MgZn4Se5 [R3m], on the lattice of CdZn4Se5 / DFT (PBEsol) / mean NN distance: 2.465 angstrom / Mg-site bond length averaged over the 4 nearest neighbours: 2.546 angstrom
ordered AgMnAs0.5Sb0.5 [P4mm], fixed Cu2Mn2AsSb cell / DFT (PBEsol) / mean NN distance: 2.434 angstrom / Ag-site bond length averaged over the 12 nearest neighbours: 2.735 angstrom
Co3NiSi4 [P21], +4.5% biaxial strain in the (100) plane, other dimensions held / DFT (PBE) / mean NN distance: 2.352 angstrom / minimum first-shell distance around Co: 2.339 angstrom / maximum distance from Co to its first-shell neighbors: 2.879 angstrom
La6AgIn [P-6m2], on the lattice of Eu6AgIn / DFT (PBEsol) / mean NN distance: 3.311 angstrom / La-site bond length averaged over the 12 nearest neighbours: 3.523 angstrom
GeSc2SeTe3, freestanding sheet / DFT (PBEsol) / mean NN distance: 2.765 angstrom / geometric thickness (center to center of the outermost atoms): 10.78 angstrom / lattice parameter a: 3.980 angstrom / Sc-site bond length averaged over the 6 nearest neighbours: 2.853 angstrom
SnS2, sheet, +1.5% biaxial strain in its plane / DFT (PBEsol) / mean NN distance: 2.584 angstrom / geometric thickness (center to center of the outermost atoms): 2.910 angstrom / minimum first-shell distance around Sn: 2.584 angstrom / maximum distance from Sn to its first-shell neighbors: 2.584 angstrom
MnAgO2 [P63/mmc], fixed AgCoO2 cell / DFT (PBE) / mean NN distance: 1.984 angstrom / Mn-site bond length averaged over the 6 nearest neighbours: 1.943 angstrom
ordered MoS0.25SeTe0.75 [P3m1], +3% biaxial strain parallel to (0001), zero out-of-plane strain / PBE+D3(BJ) / mean NN distance: 2.581 angstrom / minimum first-shell distance around S: 2.453 angstrom / maximum distance from S to its first-shell neighbors: 2.453 angstrom
NbCrS4 [P-6m2], +1% biaxial strain parallel to (0001), zero out-of-plane strain / rVV10 (remark: doubtful) / mean NN distance: 2.425 angstrom / minimum first-shell distance around Nb: 2.481 angstrom / maximum distance from Nb to its first-shell neighbors: 2.481 angstrom
ZnO, freestanding sheet / DFT-LDA / mean NN distance: 1.972 angstrom / geometric thickness (center to center of the outermost atoms): 0.000 angstrom / lattice parameter a: 2.789 angstrom / Zn-site bond length averaged over the 4 nearest neighbours: 1.972 angstrom
MgSnCS [R3m], on the lattice of MgSnCSe / DFT (PBEsol) / mean NN distance: 2.237 angstrom / S-site bond length averaged over the 4 nearest neighbours: 2.708 angstrom
Al2Pt2Co [Imm2], fixed CoNi2Al2 cell / DFT (PBE) / mean NN distance: 2.362 angstrom / Pt-site bond length averaged over the 12 nearest neighbours: 2.630 angstrom